Simulation summary

Compound & Symmetry & System & Functional & Remark & Result \\
\hline
wurtzite GaN & - & nitrogen vacancy, charge +2, spin 1/2, about C3v symmetry, nucleus: Ga with 4 N at 1.93 to 2.00 Å, 5.3 Å from the atom with the most spin, mean of 3 alike & HSE06 & this charge is never the stable one & ⁶⁹Ga quadrupole coupling constant 17.3 MHz; EFG asymmetry parameter η 0.39; net unpaired spin inside the atomic Voronoi polyhedron 0.003 electrons; local s-channel spin population (PAW-sphere projection) 0.001 electrons; p-orbital spin population in the atom's PAW sphere 0.001 electrons; d-orbital spin population in the atom's PAW sphere 0.001 electrons \\
β-Ga2O3 & C2/m & vacancy of Ga, charge +1, spin 1, on the Ga site with 4 O at a mean 1.84 Å, about C1 symmetry, nucleus: Ga with 4 O at 1.80 to 1.99 Å, 6.39 Å from the atom with the most spin & DD-PBE0 on HSE06 geometries & a lower, rearranged state exists; the state is in doubt & ⁶⁹Ga quadrupole coupling constant 52.7 MHz; net unpaired spin inside the atomic Voronoi polyhedron -0.001 electrons \\